First-principles data

The (S_C–S_C) defect complex in 4H-silicon carbide (4H polytype, charge +1, spin 1/2, on the hexagonal site of C and the quasi-cubic site of C, about Cs symmetry, nucleus: Si with 4 C at 1.88 to 1.89 Å, 2.71 Å from the atom with the most spin) was studied in HSE06 (remark: the isotropic part lacks core polarization), where its ²⁹Si Fermi contact term equals 6.37 MHz and its anisotropic ²⁹Si hyperfine constant b (A∥ = a + 2b) equals -1.64 MHz.